Relaxed structures from a DFT study of interstitial H near the interface of Al2O3 on Al0.25Ga0.75N(0001)

They can include metastable forms and reference structures, such as a clean host or a free molecule. Learned potentials proposed many of the starting structures, and made any amorphous part.

A periodic cell (Al71Ga56H5N75O79, charge +1), relaxed in HSE06:
286
Lattice="11.4785 0 0 -0.4415 11.47 0 -0.3357 -0.4538 23.5157" pbc="T T T"
N 3.479 0.901 0.019
N 5.573 3.203 0.057
N 2.518 4.011 0.118
N 10.916 4.809 0.13
N 0.789 10.105 0.072
N 0.338 1.7 0.214
N 8.701 2.428 0.162
N 4.705 6.303 0.238
N 6.911 8.596 0.208
N 6.524 0.181 0.324
N 1.713 7.09 0.288
N 10.021 7.85 0.341
N 3.935 9.337 0.258
N 9.103 10.934 0.336
N 7.808 5.524 0.485
Al 5.155 1.472 0.737
Ga 2.169 2.19 0.734
Ga 10.462 3.014 0.782
Ga 7.308 3.663 0.806
Ga 4.302 4.472 0.794
Ga 1.213 5.259 0.814
Ga 2.556 10.639 0.768
Ga 10.946 11.354 0.822
Al 8.273 0.727 0.893
Ga 9.635 6.039 0.93
Ga 6.447 6.852 0.934
Al 3.459 7.588 0.863
Ga 0.345 8.374 0.868
Ga 8.656 9.113 0.927
Al 5.648 9.858 0.873
N 5.156 1.408 2.68
N 2.14 2.18 2.706
N 10.498 2.982 2.726
N 4.301 4.502 2.748
N 3.378 7.571 2.747
N 2.539 10.679 2.726
N 8.23 0.694 2.768
N 7.379 3.721 2.763
N 1.224 5.31 2.765
N 9.614 6.03 2.845
N 6.488 6.83 2.841
N 0.376 8.32 2.804
N 8.71 9.1 2.837
N 5.647 9.905 2.757
N 10.935 11.381 2.76
Al 3.428 0.94 3.347
Al 6.488 0.197 3.352
Ga 0.354 1.706 3.369
Ga 8.728 2.474 3.398
Ga 5.609 3.197 3.365
Ga 2.533 3.983 3.362
Ga 10.949 4.748 3.426
Ga 7.816 5.515 3.409
Ga 4.713 6.293 3.406
Al 1.663 7.055 3.39
Ga 10.061 7.833 3.432
Ga 3.853 9.378 3.362
Ga 0.799 10.129 3.411
Ga 9.152 10.902 3.412
Ga 6.939 8.615 3.459
N 6.512 0.188 5.25
N 3.395 0.904 5.261
N 0.304 1.728 5.321
N 8.777 2.48 5.342
N 5.629 3.22 5.308
N 2.532 3.983 5.308
N 7.801 5.552 5.347
N 4.775 6.321 5.346
N 1.652 7.042 5.285
N 3.831 9.395 5.308
N 10.922 4.71 5.37
N 10.026 7.852 5.367
N 6.98 8.58 5.393
N 0.817 10.135 5.351
N 9.164 10.847 5.358
Ga 8.276 0.683 5.945
Ga 5.164 1.432 5.918
Ga 7.405 3.737 5.94
Ga 4.304 4.511 5.916
Ga 9.599 6.034 5.946
Al 6.518 6.817 5.933
Ga 3.413 7.594 5.937
Ga 5.619 9.882 5.936
Al 2.542 10.639 5.934
Ga 11.382 -0.074 5.974
Ga 2.088 2.197 5.955
Al 10.5 2.961 5.97
Ga 1.218 5.261 5.971
Ga 0.343 8.338 5.957
Al 8.727 9.1 5.962
N 4.265 4.5 7.848
N 6.528 6.814 7.814
N 8.749 9.108 7.849
N 2.562 10.611 7.83
N -0.061 -0.047 7.927
N 8.281 0.709 7.896
N 5.157 1.447 7.863
N 2.055 2.231 7.927
N 10.498 2.909 7.872
N 7.434 3.704 7.885
N 1.25 5.232 7.939
N 9.616 6.018 7.88
N 3.427 7.63 7.882
N 0.347 8.321 7.898
N 5.579 9.883 7.876
Ga 5.622 3.238 8.446
Ga 4.753 6.304 8.424
Ga 6.5 0.196 8.513
Ga 3.391 0.923 8.512
Al 0.328 1.691 8.549
Al 8.747 2.453 8.467
Al 2.569 3.972 8.487
Ga 10.906 4.723 8.515
Ga 7.837 5.529 8.476
Ga 1.676 7.059 8.519
Ga 10.056 7.8 8.516
Ga 6.956 8.624 8.451
Al 3.851 9.385 8.479
Ga 0.806 10.101 8.544
Ga 9.193 10.894 8.515
N 8.78 2.475 10.344
N 4.767 6.28 10.341
N 5.602 3.269 10.377
N 2.654 3.977 10.391
N 7.811 5.541 10.42
N 6.937 8.7 10.383
N 3.854 9.417 10.372
N 6.467 0.206 10.472
N 3.367 0.889 10.476
N 0.305 1.679 10.492
N 10.88 4.702 10.482
N 1.695 7.031 10.488
N 10.063 7.766 10.458
N 0.849 10.047 10.506
N 9.214 10.89 10.46
Ga 7.405 3.719 10.907
Ga 1.24 5.2 10.887
Ga 5.124 1.508 11.014
Al 10.464 2.933 11.036
Al 4.383 4.561 10.983
Ga 6.502 6.867 10.961
Ga 3.496 7.6 10.974
Ga 8.746 9.112 11.002
Al 5.595 9.909 10.992
Ga 8.284 0.698 11.06
Ga 2.084 2.226 11.056
Ga 0.341 8.258 11.145
Al 2.553 10.602 11.108
Ga -0.058 -0.182 11.19
Ga 9.541 6.014 11.164
H 8.334 0.752 12.601
O 7.336 3.352 12.731
O 4.749 4.754 12.748
O 1.194 4.98 12.715
O 6.602 7.341 12.727
O 5.335 9.905 12.731
O 4.742 1.99 12.832
O 3.883 7.478 12.775
O 9.071 8.962 12.822
O 10.422 2.963 12.86
O 2.591 10.784 12.903
O 1.873 2.403 12.977
O 9.014 6.12 12.996
O 0.248 7.869 13.045
O -0.24 10.72 12.996
Al 8.162 7.646 13.546
Al 5.69 3.357 13.594
Al 8.765 2.819 13.713
Al 0.528 3.554 13.652
Al 5.327 8.294 13.689
Al 4.01 6.036 13.789
Al 0.863 6.367 13.767
Al 4.165 10.731 13.831
Al 10.579 9.179 13.94
Al 3.324 2.12 13.953
Al 1.148 11.134 14.182
O 8.714 1.273 14.638
O -0.337 5.339 14.571
O 2.428 6.167 14.65
O 6.976 8.562 14.747
O 5.559 0.381 14.819
O 4.127 3.493 14.801
Al 9.36 5.699 14.761
O 5.112 6.777 14.918
O 4.247 9.301 14.864
O 3.12 0.659 14.987
O 6.691 2.877 15.045
O 9.017 3.956 14.99
O 9.624 7.606 14.967
O 0.466 0.788 15.073
O 0.768 9.636 15.123
O 9.493 10.188 15.118
Al 10.193 0.436 15.257
Al 7.057 1.072 15.429
O 0.867 3.34 15.392
O 7.543 5.857 15.527
Al 8.014 9.546 15.825
Al 6.526 7.24 15.994
Al 7.504 4.121 16.097
Al 4.529 0.737 16.344
Al -0.07 4.73 16.294
Al 2.373 6.35 16.415
O 7.277 11.003 16.408
Al 4.292 3.829 16.518
Al 0.567 1.921 16.552
Al 4.045 9.027 16.55
O 9.79 5.696 16.735
O 10.342 1.258 16.791
O 2.532 8.096 16.751
Al 1.01 9.111 16.77
O 0.761 6.132 16.872
Al 9.667 7.489 16.861
O 6.156 1.327 17.035
O 8.008 8.178 16.964
O 3.807 2.246 17.122
O 5.888 4.386 17.092
O 5.331 7.956 17.224
O 3.256 5.084 17.283
O 10.823 8.785 17.294
O 3.959 10.652 17.307
O -0.195 3.411 17.541
O 8.512 3.684 17.582
Al 7.163 0.272 17.926
Al 9.615 2.367 17.927
O 1.521 1.342 18.025
Al 9.143 5.244 18.383
O 1.563 9.805 18.374
O 8.486 1.1 18.64
Al 3.212 2.218 18.782
Al 5.804 4.551 18.845
O 9.723 7.08 18.802
Al 5.07 7.596 18.939
Al 10.292 9.239 18.952
Al 1.524 -0.086 19.118
O 5.909 10.686 19.096
O 2.092 3.594 19.244
Al 2.925 5.216 19.247
O 8.69 10.013 19.24
Al 4.083 10.566 19.217
O -0.637 10.946 19.194
Al 0.257 3.378 19.333
O 7.468 5.182 19.266
O 4.65 5.924 19.254
O 3.74 8.726 19.284
O 1.676 6.552 19.377
O 3.399 0.528 19.48
O 10.529 2.085 19.489
O 4.781 3.241 19.512
O 10.61 4.843 19.462
Al 1.934 8.36 19.531
Al 9.833 0.405 19.577
Al -0.205 6.573 19.669
Al 7.113 9.584 19.735
O 6.496 7.988 19.832
O 0.094 8.424 19.947
O 1.58 -0.344 21.028
Al 7.608 5.09 20.988
O 6.693 2.022 21.188
O 0.522 3.572 21.227
O 3.107 5.023 21.183
O 3.975 10.53 21.199
O 9.254 0.541 21.304
O 2.026 8.586 21.35
O 3.415 2.216 21.429
Al 5.218 2.889 21.382
O 10.776 6.288 21.438
O 8.844 3.861 21.453
O 5.907 4.741 21.464
O 7.242 9.637 21.511
Al 3.183 0.383 21.551
O 7.983 6.741 21.627
O 4.81 7.555 21.614
O 10.005 9.18 21.646
Al 0.462 9.521 21.638
Al 2.234 3.564 21.743
Al 10.56 4.491 21.733
Al 8.285 2.057 21.784
Al 6.6 7.972 21.78
Al 4.503 5.814 21.892
Al 3.65 8.924 21.905
Al 9.606 7.447 22.032
Al 8.737 10.395 22.032
H -0.007 1.224 22.71
H 6.209 -0.295 22.816
H 1.353 6.668 22.785
H 7.427 5.157 23.007

A periodic cell (Al71Ga56H5N75O79, net moment 1 μB), relaxed in HSE06:
286
Lattice="11.4785 0 0 -0.4415 11.47 0 -0.3357 -0.4538 23.5157" pbc="T T T"
N 3.482 0.9 0.02
N 8.766 2.326 0.139
N 5.575 3.207 0.054
N 2.552 4 0.125
N 11.014 4.754 0.107
H 7.435 5.859 0.067
N 0.782 10.096 0.066
N 0.366 1.671 0.206
N 4.576 6.339 0.227
N 6.859 8.712 0.2
N 6.514 0.219 0.326
N 1.665 7.1 0.291
N 10.004 7.829 0.324
N 3.91 9.357 0.269
N 9.112 10.893 0.331
Al 5.151 1.493 0.737
Ga 2.179 2.189 0.729
Ga 10.489 2.986 0.75
Ga 7.381 3.614 0.663
Ga 4.324 4.495 0.792
Ga 1.247 5.25 0.81
Ga 9.656 5.964 0.793
Ga 2.534 10.649 0.765
Ga 10.942 11.34 0.813
Al 8.286 0.689 0.883
Ga 6.283 7.007 0.928
Al 3.387 7.62 0.863
Ga 0.304 8.371 0.86
Ga 8.629 9.081 0.911
Al 5.611 9.922 0.877
N 5.145 1.424 2.682
N 2.132 2.187 2.707
N 10.498 2.979 2.706
N 7.38 3.747 2.663
N 4.291 4.519 2.749
N 9.581 6.021 2.744
N 2.519 10.692 2.729
N 8.221 0.695 2.764
N 1.217 5.317 2.766
N 6.435 6.875 2.847
N 3.344 7.593 2.753
N 0.35 8.325 2.801
N 8.688 9.104 2.829
N 5.619 9.934 2.765
N 10.924 11.384 2.757
Al 6.477 0.218 3.349
Al 3.419 0.952 3.345
Ga 8.716 2.493 3.349
Ga 5.62 3.223 3.32
Ga 7.785 5.538 3.326
Ga 0.346 1.709 3.358
Ga 2.525 3.989 3.356
Ga 10.924 4.755 3.381
Ga 4.676 6.311 3.407
Al 1.637 7.064 3.387
Ga 10.029 7.816 3.385
Ga 3.833 9.394 3.363
Ga 0.781 10.131 3.406
Ga 9.143 10.903 3.399
Ga 6.917 8.646 3.457
N 6.501 0.201 5.249
N 3.385 0.913 5.262
N 0.293 1.735 5.316
N 8.762 2.493 5.31
N 5.626 3.234 5.28
N 2.521 3.989 5.307
N 10.904 4.721 5.34
N 7.784 5.564 5.294
N 4.753 6.331 5.349
N 1.635 7.051 5.284
N 10.007 7.851 5.337
N 3.816 9.405 5.313
N 6.965 8.597 5.394
N 0.803 10.14 5.351
N 9.153 10.854 5.352
Ga 8.268 0.698 5.927
Ga 5.157 1.45 5.904
Ga 2.076 2.205 5.95
Al 10.484 2.971 5.945
Ga 7.397 3.754 5.911
Ga 4.296 4.516 5.904
Ga 9.576 6.038 5.918
Al 6.505 6.825 5.908
Ga 3.395 7.604 5.935
Ga 0.319 8.341 5.941
Al 8.717 9.104 5.946
Ga 5.605 9.896 5.933
Al 2.529 10.649 5.932
Ga 11.369 -0.066 5.967
Ga 1.199 5.267 5.954
N 4.257 4.504 7.841
N 6.52 6.819 7.798
N 8.742 9.112 7.838
N 2.552 10.62 7.831
N -0.071 -0.04 7.923
N 8.272 0.718 7.886
N 5.147 1.458 7.855
N 2.045 2.238 7.925
N 10.486 2.916 7.855
N 7.425 3.713 7.865
N 1.237 5.237 7.929
N 9.603 6.022 7.86
N 3.415 7.637 7.883
N 0.333 8.326 7.889
N 5.569 9.892 7.875
Ga 5.617 3.247 8.441
Ga 4.745 6.31 8.415
Ga 6.948 8.63 8.439
Ga 6.489 0.207 8.506
Ga 3.383 0.933 8.511
Al 0.318 1.699 8.543
Al 8.737 2.462 8.456
Al 2.559 3.979 8.481
Ga 10.893 4.729 8.502
Ga 7.827 5.535 8.466
Ga 1.663 7.064 8.512
Ga 10.044 7.802 8.507
Al 3.841 9.392 8.477
Ga 0.795 10.105 8.538
Ga 9.182 10.899 8.506
N 8.771 2.481 10.337
N 4.762 6.284 10.335
N 5.599 3.276 10.375
N 2.647 3.985 10.388
N 7.804 5.544 10.414
N 6.931 8.706 10.374
N 3.847 9.422 10.371
N 6.457 0.214 10.466
N 3.362 0.897 10.479
N 0.298 1.687 10.492
N 10.869 4.705 10.472
N 1.687 7.035 10.483
N 10.055 7.765 10.452
N 0.843 10.049 10.501
N 9.207 10.891 10.453
Ga 7.399 3.724 10.915
Ga 1.229 5.205 10.884
Ga 5.118 1.518 11.025
Al 10.453 2.938 11.036
Al 4.379 4.566 10.984
Ga 6.497 6.873 10.957
Ga 3.49 7.604 10.972
Ga 8.74 9.112 11.002
Al 5.588 9.915 10.989
Ga 8.276 0.701 11.054
Ga 2.08 2.235 11.062
Ga 0.333 8.26 11.145
Al 2.547 10.606 11.109
Ga -0.065 -0.18 11.185
Ga 9.533 6.015 11.166
H 8.319 0.744 12.594
O 7.337 3.363 12.744
O 4.741 4.755 12.749
O 1.164 4.984 12.711
O 6.608 7.349 12.722
O 5.335 9.912 12.73
O 4.744 2.008 12.846
O 3.889 7.482 12.771
O 9.076 8.952 12.821
O 10.411 2.97 12.86
O 2.592 10.78 12.904
O 1.885 2.422 12.982
O 9.011 6.106 13
O 0.242 7.865 13.044
O -0.238 10.714 12.987
Al 5.697 3.37 13.624
Al 8.168 7.638 13.555
Al 8.76 2.831 13.737
Al 0.519 3.557 13.657
Al 5.334 8.297 13.693
Al 4.008 6.04 13.79
Al 0.849 6.363 13.779
Al 4.166 10.739 13.839
Al 10.585 9.177 13.943
Al 3.33 2.148 13.98
Al 1.151 11.133 14.181
O 8.712 1.264 14.62
O -0.35 5.338 14.585
O 2.424 6.162 14.638
O 5.569 0.388 14.821
O 4.165 3.509 14.839
Al 9.348 5.692 14.783
O 6.983 8.554 14.752
O 5.118 6.776 14.909
O 4.255 9.304 14.865
O 3.129 0.665 14.985
O 9.036 3.943 15.03
O 9.612 7.589 14.979
O 0.463 0.786 15.053
O 6.711 2.891 15.074
O 0.764 9.633 15.12
O 9.497 10.178 15.114
Al 10.19 0.43 15.249
Al 7.071 1.069 15.438
O 0.868 3.336 15.385
O 7.539 5.84 15.525
Al 8.029 9.527 15.839
Al 6.528 7.227 16
Al 7.526 4.12 16.165
Al -0.09 4.722 16.314
Al 4.546 0.738 16.357
Al 2.38 6.335 16.41
O 7.297 10.994 16.408
Al 0.573 1.909 16.545
Al 4.369 3.844 16.575
Al 4.048 9.019 16.554
O 2.536 8.086 16.724
O 10.335 1.256 16.773
O 9.771 5.673 16.795
Al 1.008 9.091 16.768
O 0.765 6.122 16.858
Al 9.663 7.453 16.896
O 6.183 1.317 17.04
O 8.006 8.154 16.972
O 3.849 2.249 17.134
O 5.953 4.397 17.209
O 5.33 7.939 17.218
O 3.295 5.101 17.274
O 10.827 8.751 17.293
O 3.976 10.648 17.302
O -0.179 3.385 17.53
O 8.526 3.677 17.643
Al 7.192 0.264 17.934
Al 9.643 2.358 17.946
O 1.535 1.302 17.982
O 1.584 9.784 18.359
Al 9.128 5.214 18.523
O 8.515 1.087 18.654
Al 3.299 2.221 18.813
O 9.74 7.087 18.849
Al 5.078 7.572 18.938
Al 5.903 4.536 19.016
Al 10.294 9.179 18.966
Al 1.538 -0.102 19.093
O 5.924 10.685 19.094
O 2.14 3.578 19.191
Al 2.953 5.208 19.241
O 8.699 9.989 19.199
Al 4.103 10.555 19.218
O -0.611 10.887 19.178
Al 0.314 3.34 19.313
O 4.674 5.904 19.279
O 3.754 8.719 19.267
O 10.697 4.829 19.446
O 1.709 6.547 19.359
O 3.416 0.513 19.471
O 10.609 2.022 19.454
O 4.822 3.187 19.532
O 7.556 5.082 19.535
Al 1.956 8.351 19.528
Al 9.875 0.363 19.554
Al -0.167 6.549 19.684
Al 7.128 9.572 19.724
O 6.496 7.988 19.814
O 0.128 8.399 19.95
O 1.594 -0.36 21.015
O 6.741 2.027 21.249
O 0.591 3.508 21.196
O 3.084 5.018 21.168
O 3.988 10.521 21.199
O 9.316 0.483 21.277
O 9.044 3.655 21.327
O 2.046 8.577 21.35
O 3.431 2.194 21.425
Al 5.244 2.872 21.422
Al 7.664 4.945 21.4
O 10.789 6.244 21.444
Al 3.189 0.37 21.546
O 5.823 4.692 21.456
O 7.255 9.637 21.492
O 7.985 6.789 21.632
O 4.813 7.554 21.614
O 10.026 9.155 21.622
Al 0.471 9.505 21.626
Al 10.63 4.413 21.708
Al 8.376 1.999 21.752
Al 2.271 3.546 21.756
Al 6.61 7.965 21.772
Al 4.481 5.811 21.888
Al 3.663 8.918 21.916
Al 9.603 7.419 22.008
Al 8.757 10.359 22.026
H 0.025 1.193 22.703
H 6.206 -0.267 22.818
H 1.315 6.667 22.788
N 7.839 4.712 23.357

A periodic cell (Al71Ga56H5N75O79, net moment 1 μB), relaxed in HSE06:
286
Lattice="11.4785 0 0 -0.4415 11.47 0 -0.3357 -0.4538 23.5157" pbc="T T T"
N 3.493 0.887 0.024
N 5.574 3.182 0.051
N 2.527 3.998 0.129
N 10.948 4.797 0.126
N 7.834 5.503 0.081
N 0.798 10.088 0.072
N 8.724 2.402 0.163
N 4.704 6.294 0.216
N 6.913 8.597 0.196
N 6.534 0.166 0.328
N 0.377 1.661 0.256
N 1.732 7.081 0.29
N 10.035 7.845 0.334
N 3.942 9.333 0.262
N 9.113 10.923 0.336
Al 5.174 1.461 0.735
Ga 2.197 2.179 0.749
Ga 7.347 3.723 0.692
Ga 10.481 3 0.75
Ga 4.319 4.467 0.777
Ga 1.22 5.255 0.814
Ga 9.564 6 0.816
Ga 6.532 6.768 0.791
Ga 2.562 10.626 0.767
Ga 10.953 11.323 0.833
Al 8.281 0.722 0.889
Al 3.481 7.577 0.857
Ga 0.351 8.35 0.86
Ga 8.66 9.093 0.907
Al 5.659 9.839 0.87
N 5.167 1.395 2.681
N 2.155 2.172 2.72
N 10.513 2.97 2.711
N 7.393 3.727 2.694
N 4.311 4.492 2.736
N 6.516 6.801 2.746
N 3.392 7.563 2.744
N 2.545 10.671 2.73
N 8.238 0.684 2.767
N 1.236 5.303 2.767
N 9.607 6.014 2.772
N 0.388 8.307 2.802
N 8.718 9.09 2.824
N 5.654 9.893 2.756
N 10.942 11.366 2.771
Al 6.498 0.185 3.344
Al 3.441 0.931 3.348
Ga 5.635 3.195 3.325
Ga 0.361 1.698 3.36
Ga 8.732 2.478 3.356
Ga 2.546 3.979 3.356
Ga 10.944 4.746 3.385
Ga 7.826 5.504 3.362
Ga 4.747 6.285 3.359
Al 1.676 7.045 3.382
Ga 10.063 7.806 3.389
Ga 6.947 8.58 3.412
Ga 3.862 9.368 3.354
Ga 0.806 10.113 3.409
Ga 9.156 10.889 3.403
N 6.519 0.18 5.246
N 3.403 0.897 5.264
N 0.31 1.722 5.319
N 8.78 2.477 5.318
N 5.642 3.215 5.285
N 2.541 3.978 5.307
N 10.924 4.707 5.346
N 7.808 5.545 5.317
N 4.791 6.316 5.317
N 1.662 7.036 5.281
N 10.032 7.838 5.34
N 3.837 9.388 5.306
N 6.985 8.563 5.363
N 0.823 10.126 5.353
N 9.168 10.839 5.355
Ga 8.283 0.682 5.929
Ga 5.174 1.43 5.905
Ga 2.094 2.193 5.95
Ga 7.413 3.734 5.92
Ga 4.318 4.507 5.896
Ga 9.602 6.026 5.925
Al 6.527 6.806 5.914
Ga 3.426 7.583 5.92
Ga 0.344 8.327 5.942
Al 8.732 9.086 5.936
Ga 5.629 9.87 5.918
Al 2.549 10.632 5.931
Ga 11.387 -0.08 5.967
Al 10.502 2.958 5.95
Ga 1.22 5.254 5.955
N 4.27 4.497 7.837
N 6.532 6.808 7.802
N 8.752 9.1 7.832
N 2.566 10.608 7.831
N -0.058 -0.05 7.925
N 8.284 0.707 7.888
N 5.16 1.447 7.857
N 2.058 2.229 7.928
N 10.498 2.906 7.862
N 7.437 3.702 7.873
N 1.25 5.228 7.931
N 9.617 6.013 7.867
N 3.432 7.624 7.873
N 0.348 8.316 7.891
N 5.585 9.878 7.865
Ga 5.627 3.237 8.442
Ga 4.758 6.3 8.417
Ga 6.96 8.62 8.44
Ga 6.5 0.194 8.504
Ga 3.395 0.923 8.512
Al 0.329 1.691 8.545
Al 8.748 2.451 8.462
Al 2.572 3.972 8.482
Ga 10.906 4.719 8.507
Ga 7.841 5.524 8.469
Ga 1.679 7.054 8.51
Ga 10.057 7.794 8.508
Al 3.856 9.38 8.472
Ga 0.809 10.096 8.539
Ga 9.194 10.888 8.502
N 8.776 2.473 10.345
N 4.769 6.28 10.337
N 5.603 3.272 10.378
N 2.652 3.982 10.393
N 7.811 5.539 10.418
N 6.939 8.7 10.375
N 3.854 9.416 10.368
N 9.215 10.886 10.45
N 6.461 0.208 10.466
N 3.367 0.894 10.482
N 0.303 1.684 10.497
N 10.875 4.701 10.478
N 1.694 7.03 10.484
N 10.062 7.762 10.455
N 0.851 10.046 10.504
Ga 7.404 3.718 10.918
Ga 1.234 5.201 10.892
Ga 5.123 1.516 11.028
Al 10.457 2.934 11.044
Al 4.383 4.563 10.988
Ga 6.504 6.868 10.96
Ga 3.496 7.599 10.972
Ga 8.748 9.109 11.001
Al 5.594 9.91 10.988
Ga 8.282 0.691 11.057
Ga 2.084 2.232 11.066
Ga 0.34 8.257 11.147
Al 2.554 10.603 11.112
Ga -0.059 -0.182 11.184
Ga 9.538 6.012 11.172
H 8.321 0.72 12.597
O 1.154 4.99 12.722
O 6.606 7.35 12.724
O 5.334 9.908 12.729
O 4.738 2.023 12.846
O 7.335 3.369 12.751
O 4.736 4.762 12.754
O 3.882 7.482 12.774
O 9.074 8.961 12.823
O 10.404 2.978 12.87
O 2.593 10.79 12.909
O 1.877 2.428 12.99
O 9.005 6.114 13.007
O 0.238 7.875 13.049
O -0.239 10.728 12.991
Al 5.691 3.384 13.627
Al 8.163 7.649 13.557
Al 0.512 3.56 13.667
Al 5.328 8.294 13.694
Al 8.755 2.85 13.751
Al 3.996 6.043 13.797
Al 0.836 6.372 13.786
Al 4.167 10.734 13.833
Al 10.58 9.195 13.946
Al 3.327 2.159 13.983
Al 1.141 11.154 14.191
O 8.694 1.28 14.625
O -0.367 5.359 14.599
O 2.412 6.172 14.647
O 5.546 0.401 14.815
O 4.153 3.524 14.846
Al 9.331 5.707 14.795
O 6.971 8.563 14.752
O 5.109 6.781 14.913
O 4.249 9.306 14.867
O 3.102 0.687 14.995
O 9.596 7.603 14.988
O 0.443 0.8 15.065
O 6.697 2.91 15.082
O 9.026 3.956 15.052
O 0.75 9.65 15.126
O 9.482 10.195 15.116
Al 10.171 0.447 15.261
Al 7.048 1.084 15.433
O 0.842 3.352 15.4
O 7.524 5.852 15.532
Al 8.013 9.541 15.837
Al 6.514 7.24 16.006
Al 7.502 4.139 16.182
Al -0.12 4.743 16.327
Al 4.516 0.753 16.354
Al 2.358 6.349 16.418
O 7.273 11.008 16.403
Al 0.552 1.929 16.556
Al 4.351 3.857 16.587
Al 4.03 9.029 16.555
O 2.515 8.101 16.73
O 10.314 1.285 16.782
O 9.747 5.694 16.82
Al 0.99 9.11 16.774
O 0.744 6.138 16.87
Al 9.646 7.474 16.906
O 6.154 1.332 17.032
O 7.988 8.172 16.976
O 3.819 2.262 17.139
O 5.929 4.413 17.227
O 5.311 7.948 17.222
O 3.271 5.114 17.285
O 10.808 8.776 17.301
O 3.952 10.66 17.299
O -0.209 3.412 17.551
O 8.49 3.707 17.669
Al 7.164 0.282 17.925
Al 9.612 2.389 17.95
O 1.505 1.326 18
O 1.562 9.806 18.365
O 8.488 1.106 18.636
Al 9.073 5.251 18.558
Al 3.268 2.237 18.818
O 9.723 7.123 18.863
Al 5.06 7.587 18.943
Al 5.882 4.551 19.045
Al 10.272 9.202 18.976
Al 1.514 -0.084 19.104
O 5.897 10.71 19.09
O 2.106 3.595 19.206
Al 2.922 5.225 19.244
O 8.674 10.012 19.207
Al 4.077 10.571 19.214
O -0.64 10.919 19.188
Al 0.275 3.377 19.327
O 4.642 5.924 19.297
O 3.734 8.733 19.264
O 1.678 6.566 19.361
O 3.392 0.527 19.475
O 10.554 2.064 19.485
O 4.787 3.197 19.535
O 10.636 4.849 19.488
Al 1.937 8.369 19.531
Al 9.832 0.382 19.554
O 7.513 5.137 19.567
Al -0.192 6.575 19.697
Al 7.1 9.608 19.733
O 6.477 8.021 19.816
O 0.112 8.43 19.961
O 1.575 -0.342 21.026
O 6.722 2.026 21.235
O 0.56 3.577 21.205
O 3.042 5.044 21.177
O 3.974 10.531 21.194
O 9.237 0.497 21.266
O 3.402 2.206 21.433
Al 5.226 2.863 21.423
O 5.778 4.69 21.432
O 2.039 8.591 21.35
O 8.903 3.812 21.474
Al 7.567 5.064 21.514
O 10.799 6.288 21.459
O 7.22 9.671 21.504
Al 3.176 0.377 21.553
O 8.001 6.853 21.613
O 4.808 7.561 21.608
O 10.012 9.194 21.631
Al 0.465 9.519 21.634
Al 10.575 4.47 21.726
Al 8.344 2.056 21.78
H 10.545 2.189 21.791
Al 2.246 3.563 21.762
Al 6.607 7.995 21.764
Al 4.456 5.818 21.865
Al 3.659 8.926 21.91
Al 9.615 7.459 22.023
Al 8.732 10.384 22.033
H 6.228 -0.308 22.82
H 0.051 1.163 22.753
H 1.366 6.652 22.787
